PBEsol+D3 run on Na3SI (No. 221), started as R32 finished: volume = 29 Å³/atom
PET-MAD-S 1.6 (machine-learned potential) run on CsTlFBr (No. 99) finished: volume = 36 Å³/atom
PBEsol run on Sn3SiC4 (No. 215), +1% biaxial strain in the (001) plane finished: volume = 14 Å³/atom
PBEsol run on Sr2HfZrO6 (Fm-3m) finished: volume = 14 Å³/atom